Crystal, Space group, Functional, Remark, "E_mix (ref. BiSbSTe2 and BiSbSSe2, both Cm) [meV atom⁻¹]"
Bi2Sb2S2TeSe3, "Cm, no. 8", SCAN, doubtful: it includes the strain energy of another functional's geometry, 18.76